Simulation summary

melt-quenched amorphous InGaZnO₄ (quench rate 270 K/ps), Ga atom (bonded to 5 O; 3.84 Å from the defect) at an O vacancy holding two H (charge 0; as two H on metals; the missing O was bonded to 2 Ga and 1 Zn; nearest metals Zn at 1.8 Å, Ga at 2.0 Å, Ga at 2.2 Å, In at 3.6 Å and Zn at 3.7 Å) | DFT-r2SCAN (remark: such values missed their lab check; a learned potential made the glass; includes a lasting rearrangement of the glass) | C_Q (e²qQ/h) of ⁷¹Ga: -26.3 MHz | η (EFG): 0.79